Calculated properties

compound & space group & method & result \\
\hline
MnNiRh2 & P4/mmm & DFT (r2SCAN) & avg. Bader vol. (Mn) 9.7 Å^3; avg. Bader vol. (Ni) 11.1 Å^3; avg. Bader vol. (Rh) 15.4 Å^3 \\
Al3Ir2Pd & P4/mmm & DFT (r2SCAN) & avg. Bader vol. (Ir) 23.5 Å^3; avg. Bader vol. (Pd) 20.8 Å^3; avg. Bader vol. (Al) 4.9 Å^3 \\
Li2O6PuRb2 & R-3m & DFT (r2SCAN) & avg. Bader vol. (Rb) 24.8 Å^3; avg. Bader vol. (Li) 3.5 Å^3; avg. Bader vol. (Pu) 12.3 Å^3; avg. Bader vol. (O) 17.4 Å^3 \\
Pt2SrZn3 & P6/mmm & DFT (r2SCAN) & avg. Bader vol. (Sr) 17.6 Å^3; avg. Bader vol. (Pt) 23.7 Å^3; avg. Bader vol. (Zn) 15.1 Å^3 \\
Na2GaAlSe4 & I-4 & r2SCAN+rVV10 & avg. Bader vol. (Na) 10.5 Å^3; avg. Bader vol. (Ga) 14.3 Å^3; avg. Bader vol. (Al) 6.2 Å^3; avg. Bader vol. (Se) 40.9 Å^3 \\
Al14Cr & P4_2/mnm & DFT (r2SCAN) & avg. Bader vol. (Cr) 16.6 Å^3; avg. Bader vol. (Al) 15.8 Å^3 \\
La3Ni8In & R3m & DFT (r2SCAN) & avg. Bader vol. (La) 19.1 Å^3; avg. Bader vol. (Ni) 14.1 Å^3; avg. Bader vol. (In) 18.1 Å^3 \\
In6Pd5Rh & Cmmm & DFT (r2SCAN) & avg. Bader vol. (Rh) 18.8 Å^3; avg. Bader vol. (Pd) 18.4 Å^3; avg. Bader vol. (In) 16.1 Å^3 \\